Calculated properties

With MACE-MPA-0 (machine-learned potential), we obtain for MgSiO3 (magnesium metasilicate) in C2/m a formation energy of -2.73 eV/atom. In the lab, MgSiO3 (enstatite, Pbca) shows a formation enthalpy of -1545.6 kJ/mol (298.15 K).

With GGA-PBE, we obtain for the (111) surface of antifluorite dipotassium selenide (d_slab = 4.3 Å) an ionization energy of 3.27 eV.

With GGA-PBE, we obtain for the (110) surface of thortveitite-type Mg2As2O7 in C2/m (15.5 Å film) a calculated smallest direct gap of 3.281 eV.

With PET-OMAD-S+D3(BJ) (machine-learned potential), we obtain for ordered Al0.75Ga0.25Te0.25Se0.75 in Cm a shear modulus (Hill average) of 20.30 GPa, a Young's modulus (Hill average) of 51.06 GPa and a highest zone-centre vibration of the computed cell of 442.6 cm⁻¹.

With r²SCAN, we obtain for a neutral N vacancy (site 1 of 3) in ordered Sc0.8In0.2N in R-3m (30-atom cell, μi = μi(pure element)) a formation energy of 4.18 eV.

With PET-OMAD-S (machine-learned potential), we obtain for NbW in Cmme a volume of 16.6 Å³/atom.

Calculations on PbSi3C2Ge2 in Cmm2 with GGA-PBE yield a lattice constant a of 6.302 Å, a lattice constant b of 8.054 Å, a lattice constant c of 5.472 Å, a density of 5.510 g/cm³, a mean distance to the nearest neighbour of 2.118 Å and a mean distance from Si to its 2 nearest neighbours of 1.902 Å.

With PBE+rVV10L, we obtain for ZrSiC2 in R3m a hole mass (harmonic mean over directions) of 0.780 m_e.